Calculations on the (Nb_Zr–Fᵢ) defect complex in baddeleyite (ZrO₂) (charge +1, spin 1/2, about C1 symmetry, nucleus: Zr with 7 O at 2.07 to 2.29 Å and 1 F at 2.25 Å, 2.22 Å from the atom with the most spin) with DD-PBE0 on HSE06 geometries (remark: a lower, rearranged state exists; the isotropic part lacks core polarization) yield an anisotropic component (A∥ − A_iso)/2 of the ⁹¹Zr hyperfine tensor of -1.46 MHz.